DFT results

Task: estimate the optPBE-vdW result for Ni9AgAu2C3 (P-3m1).
Answer: electronic density of states near the Fermi level (within about 0.4 eV) 0.892 states/eV per atom, spin polarization P close to the Fermi level -8.99 %, maximum atom-resolved spin moment 0.189 μB and enthalpy of mixing ΔH_mix from the Pm-3m end members Ni3AuC and Ni3AgC -0.615 meV/atom

Q: What does HSE06 give for a neutral Sn interstitial in Ag6InSn (P-6m2) (supercell size: 24 atoms, reference: pure elements) (remark: doubtful: it includes the strain energy of another functional's geometry)?
A: The formation energy E_f is 3.20 eV.

Task: estimate the r²SCAN result for PtPd5GeSi2(0 1 0) surface (Amm2) (t_film = 11.2 Å).
Answer: electronic density of states near the Fermi level (within about 0.2 eV) 0.253 states/eV per atom

Task: estimate the PBEsol+D3 result for the (010) surface of MgCd2SSe2 (Cmc21) (10.9 Å film).
Answer: IP 5.93 eV

Task: estimate the BLYP result for face-centered cubic Ag(3 1 1) surface (t_film = 15.9 Å).
Answer: electronic density of states near the Fermi level (within about 0.2 eV) 0.279 states/eV per atom

Q: What does r²SCAN+D3(BJ) give for Ga8TeSe3S4 (Pm)?
A: The a-axis lattice constant is 6.412 Å, the lattice parameter b is 3.712 Å and the lattice constant c is 15.95 Å.

Task: estimate the PBEsol result for Y2Pt4Ge3Si (P-4m2).
Answer: electronic density of states near the Fermi level (within about 0.4 eV) 0.479 states/eV per atom

Task: estimate the PBEsol result for neutral Ga on the As site in CuPt-ordered Ga2PAs (R3m) (28-atom host supercell).
Answer: theoretical largest gap near EF 0.475 eV and theoretical E_LUMO − E_HOMO 0.000 eV
Experimentally, undoped GaP0.5As0.5 (alloy, F-43m) has a band gap of 2.05 eV.